DFT results

With vdW-DF2, we obtain for V3C (Cmcm) a density of electronic states g(E) within roughly 0.2 eV on either side of the Fermi level of 0.590 states/eV per atom. Calculations on VTe2 (P63mc) with LDA yield a density of electronic states g(E) within roughly 0.2 eV on either side of the Fermi level of 0.865 states/eV per atom, a spin polarization near EF of 17.49 % and a maximum local spin moment of 0.864 Bohr magnetons. With OFR2, we obtain for cubic BaMoO3 (uniaxial strain ∥ [001]: +1%, transverse dimensions constant) a density of electronic states g(E) within roughly 0.2 eV on either side of the Fermi level of 0.386 states/eV per atom, an elastic strain energy of 0.881 meV/atom and a uniaxial stress (+ tensile, − compressive) of 2.686 GPa. Calculations on MgWRh2 (P4/mmm) with r²SCAN yield a density of electronic states g(E) within roughly 0.2 eV on either side of the Fermi level of 0.587 states/eV per atom and an average Fermi velocity of 5.519 10⁵ m/s. Calculations on ZrMoC (P31m) with r²SCAN yield a density of electronic states g(E) within roughly 0.2 eV on either side of the Fermi level of 0.572 states/eV per atom. With WC, we obtain for Sc4C2SbTe (P-6m2) a density of electronic states g(E) within roughly 0.2 eV on either side of the Fermi level of 0.320 states/eV per atom. Calculations on ScPtZn2 (Fm-3m) with optB86b-vdW yield a density of electronic states g(E) within roughly 0.2 eV on either side of the Fermi level of 0.361 states/eV per atom and an average Fermi velocity of 6.444 10⁵ m/s. Calculations on TaRuCoZn (F-43m) with LDA yield a density of electronic states g(E) within roughly 0.2 eV on either side of the Fermi level of 0.163 states/eV per atom and an average Fermi velocity of 3.786 10⁵ m/s. Calculations on RhNi2Al3 (P4/mmm) with vdW-DF-C09 yield a density of electronic states g(E) within roughly 0.2 eV on either side of the Fermi level of 0.392 states/eV per atom. Calculations on SrCuO2 (P4/mmm) (on the lattice of SrAgO2) with WC yield a density of electronic states g(E) within roughly 0.2 eV on either side of the Fermi level of 0.388 states/eV per atom and an average Fermi velocity of 3.719 10⁵ m/s. With MS0, we obtain for TiRuGa (P-62m) a density of electronic states g(E) within roughly 0.2 eV on either side of the Fermi level of 0.289 states/eV per atom. With HSE06, we obtain for YRhGe3 (I4mm) a density of electronic states g(E) within roughly 0.2 eV on either side of the Fermi level of 0.224 states/eV per atom, a GH of 45.61 GPa, a Young's modulus (Voigt–Reuss–Hill average) of 120.5 GPa, a c11 of 181.2 GPa, a c12 of 67.62 GPa and a c13 of 82.42 GPa. With PBEsol+SOC, we obtain for Nb3Cu2 (I4/mmm) (at 4 GPa) a density of electronic states g(E) within roughly 0.2 eV on either side of the Fermi level of 0.620 states/eV per atom. Calculations on TiTa3N4 (P-6m2) with PBEsol yield a density of electronic states g(E) within roughly 0.2 eV on either side of the Fermi level of 0.452 states/eV per atom. Calculations on Pt5Ge (C2/m) with PBEsol yield a density of electronic states g(E) within roughly 0.2 eV on either side of the Fermi level of 0.899 states/eV per atom, a GH of 45.65 GPa, a Young's modulus (Voigt–Reuss–Hill average) of 129.0 GPa, a Poisson's ratio νH in the Hill approximation of 0.413, a polycrystalline longitudinal sound velocity of 3.999 km s⁻¹ and a shear sound speed (polycrystalline) of 1.540 km s⁻¹. With WC, we obtain for NiCu2Pt (P4/mmm) (in the NiCu2In lattice) a density of electronic states g(E) within roughly 0.2 eV on either side of the Fermi level of 1.342 states/eV per atom, an average Fermi velocity of 2.578 10⁵ m/s, a spin polarization near EF of -16.45 % and a maximum local spin moment of 0.126 Bohr magnetons. With PBEsol, we obtain for Sc3Sb2Se (Immm) (-1.2% [100] uniaxial strain) a density of electronic states g(E) within roughly 0.2 eV on either side of the Fermi level of 0.370 states/eV per atom, an elastic strain energy of 0.890 meV/atom and a uniaxial stress (+ tensile, − compressive) of -1.065 GPa. With PBEsol, we obtain for ScRhAgAu (Pmmm) a density of electronic states g(E) within roughly 0.2 eV on either side of the Fermi level of 0.132 states/eV per atom, a GH of 68.52 GPa, a Young's modulus (Voigt–Reuss–Hill average) of 179.8 GPa, a polarization-averaged intraband plasma energy of 3.074 eV, a bulk resistivity × MFP, directional mean of 36.44 10⁻¹⁶ Ω m² and a Poisson's ratio νH in the Hill approximation of 0.312. With r²SCAN, we obtain for NbVIr2 (P4/mmm) a density of electronic states g(E) within roughly 0.2 eV on either side of the Fermi level of 0.831 states/eV per atom, an average Fermi velocity of 4.219 10⁵ m/s, a polarization-averaged intraband plasma energy of 6.215 eV, an unscreened plasma energy in the basal plane of 7.038 eV, an unscreened plasma frequency along c of 4.104 eV and a bulk resistivity × MFP, directional mean of 7.258 10⁻¹⁶ Ω m². With optB88-vdW, we obtain for HfTe2 (P63mc) (biaxially strained by +2% in the (0001) plane, cell otherwise fixed) a density of electronic states g(E) within roughly 0.2 eV on either side of the Fermi level of 0.170 states/eV per atom, an elastic strain energy of 7.603 meV/atom and a ⟨σ∥⟩ (tension positive) of 1.841 GPa. Calculations on Hf4AuGeN2 (P-6m2) with WC yield a density of electronic states g(E) within roughly 0.2 eV on either side of the Fermi level of 0.360 states/eV per atom. With SG4, we obtain for SrTaN2 (R-3m) (in the CaTaN2 lattice) a density of electronic states g(E) within roughly 0.2 eV on either side of the Fermi level of 0.317 states/eV per atom, an average Fermi velocity of 6.139 10⁵ m/s, a polarization-averaged intraband plasma energy of 5.587 eV, an unscreened plasma energy in the basal plane of 5.824 eV, an unscreened plasma frequency along c of 5.080 eV and a bulk resistivity × MFP, directional mean of 10.92 10⁻¹⁶ Ω m². Calculations on BaPtZnIn (R3m) with r²SCAN yield a density of electronic states g(E) within roughly 0.2 eV on either side of the Fermi level of 0.433 states/eV per atom and an average Fermi velocity of 5.203 10⁵ m/s. With HISS, we obtain for HfIr3 (Pm-3m) a density of electronic states g(E) within roughly 0.2 eV on either side of the Fermi level of 0.411 states/eV per atom and an average Fermi velocity of 6.656 10⁵ m/s.